Computed values

Within r²SCAN+U shifted to the HSE06 gap, BaCo2(PO4)2 in R-3 is found to have a refractive index at long wavelengths of 1.75, an electronic permittivity of 3.06, a refractive index at 589 nm of 1.77, a birefringence at long wavelengths of 0.010, a birefringence at 589 nm of 0.010 and a Abbe number of 54.
Within r²SCAN shifted to the HSE06 gap, ordered Ge0.4375Si0.5625 in P1 is found to have a refractive index at long wavelengths of 3.50, an electronic permittivity of 12.2, a refractive index at 589 nm of 4.10, a birefringence at long wavelengths of 0.005, a birefringence at 589 nm of 0.029 and an onset of direct absorption at 1 per μm of 2.34 eV.
Within r²SCAN+rVV10 shifted to the HSE06 gap, Cs2IrCl5F in I4mm is found to have a refractive index at long wavelengths of 1.91, an electronic permittivity of 3.66, a refractive index at 589 nm of 1.75, a birefringence at long wavelengths of 0.014, a birefringence at 589 nm of 0.188 and an onset of direct absorption at 1 per μm of 1.55 eV.
Within r²SCAN shifted to the HSE06 gap + SOC, LiTlTe2 in I-42d is found to have a refractive index at long wavelengths of 2.98, an electronic permittivity of 8.89, a refractive index at 589 nm of 3.55, a birefringence at long wavelengths of 0.012, a birefringence at 589 nm of 0.017 and an onset of direct absorption at 1 per μm of 1.21 eV.
MgZn2Te3 (magnesium zinc telluride) in Cc was studied in r²SCAN+rVV10 shifted to the HSE06 gap, where its refractive index at long wavelengths equals 2.57, its electronic permittivity equals 6.59, its refractive index at 589 nm equals 2.79, its birefringence at long wavelengths equals 0.006, its birefringence at 589 nm equals 0.014 and its onset of direct absorption at 1 per μm equals 2.63 eV.
PbMgSn2Br8 (lead magnesium tin bromide) in P2/m was studied in r²SCAN+rVV10 shifted to the HSE06 gap, where its refractive index at long wavelengths equals 2.22, its electronic permittivity equals 4.91, its refractive index at 589 nm equals 2.36, its birefringence at long wavelengths equals 0.029, its birefringence at 589 nm equals 0.015 and its Abbe number equals 11.
H in P63/mmc was studied in r²SCAN+rVV10 shifted to the HSE06 gap, where its refractive index at long wavelengths equals 1.20, its electronic permittivity equals 1.44, its refractive index at 589 nm equals 1.21, its birefringence at long wavelengths equals 0.101, its birefringence at 589 nm equals 0.105 and its Abbe number equals 70. Measurements on H2 (solid, P63/mmc) find a refractive index of 1.13 (at 514 nm, 4.4 K, parahydrogen).
Ba(ClO3)2 in Fdd2 was studied in r²SCAN shifted to the HSE06 gap, where its refractive index at long wavelengths equals 1.64, its electronic permittivity equals 2.70, its refractive index at 589 nm equals 1.66, its birefringence at long wavelengths equals 0.083, its birefringence at 589 nm equals 0.088 and its Abbe number equals 56.
Within r²SCAN+rVV10 shifted to the HSE06 gap, C19H15ClN4O in Cc is found to have a refractive index at long wavelengths of 1.86, an electronic permittivity of 3.47, a refractive index at 589 nm of 1.95, a birefringence at long wavelengths of 0.208, a birefringence at 589 nm of 0.252 and a Abbe number of 12.
Within r²SCAN+rVV10 shifted to the HSE06 gap, ordered Ba0.5Sr0.5S in P4/nmm is found to have a refractive index at long wavelengths of 2.09, an electronic permittivity of 4.37, a refractive index at 589 nm of 2.18, a birefringence at long wavelengths of 0.001, a birefringence at 589 nm of 0.001 and a Abbe number of 16.
Within r²SCAN shifted to the HSE06 gap, KGdBeS3 (potassium gadolinium beryllium sulfide) in Cmcm is found to have a refractive index at long wavelengths of 2.13, an electronic permittivity of 4.53, a refractive index at 589 nm of 2.22, a birefringence at long wavelengths of 0.123, a birefringence at 589 nm of 0.150 and a Abbe number of 18.
Zn2Mn3O8 (zinc manganese oxide) in P6_3mc was studied in r²SCAN+U shifted to the HSE06 gap, where its refractive index at long wavelengths equals 2.38, its electronic permittivity equals 5.66, its refractive index at 589 nm equals 2.52, its birefringence at long wavelengths equals 0.200, its birefringence at 589 nm equals 0.226 and its Abbe number equals 12.
K2ZnPt2O6 (potassium zinc platinum oxide) in C2/m was studied in r²SCAN shifted to the HSE06 gap, where its refractive index at long wavelengths equals 2.13, its electronic permittivity equals 4.52, its refractive index at 589 nm equals 2.20, its birefringence at long wavelengths equals 0.279, its birefringence at 589 nm equals 0.323 and its Abbe number equals 20.
Within r²SCAN+U shifted to the HSE06 gap, Fr3CrF6 (francium chromium fluoride) in Fm-3m is found to have a refractive index at long wavelengths of 1.57, an electronic permittivity of 2.48, a refractive index at 589 nm of 1.59, a Abbe number of 72, an onset of direct absorption at 1 per μm of 7.33 eV and a calculated onset above band gap of 1.73 eV.
Within r²SCAN+rVV10 shifted to the HSE06 gap, C12H10Li2O6 in C2/c is found to have a refractive index at long wavelengths of 1.80, an electronic permittivity of 3.24, a refractive index at 589 nm of 1.89, a birefringence at long wavelengths of 0.490, a birefringence at 589 nm of 0.620 and a Abbe number of 10.
SrCaPb2Br8 in P2/m was studied in r²SCAN+rVV10 shifted to the HSE06 gap, where its refractive index at long wavelengths equals 1.97, its electronic permittivity equals 3.86, its refractive index at 589 nm equals 2.03, its birefringence at long wavelengths equals 0.047, its birefringence at 589 nm equals 0.053 and its Abbe number equals 19.